First-principles data

Within AFQMC, carbon dioxide (CO2) (space group Cmce) is found to have a cohesive energy of the solid of 5.703 eV per atom.
Within rev-vdW-DF2, Ga2Bi2Te5 (space group P-3m1) is found to have a V/N of 30.5 Å3/atom.
Within DFT (PBEsol), LaOsAl4 (space group Pmma) (under biaxial strain of +1.2% in the (010) plane) is found to have an electronic density of states near the Fermi level (within about 0.4 eV) of 0.418 states/eV per atom and an average in-plane stress (tensile positive) of 1.826 GPa.
CH2ClI (space group Pna21) (+1% (001) biaxial strain, out-of-plane dimension fixed) was studied in HSE06+D3(BJ), where its conduction-band effective mass equals 1.33 m0.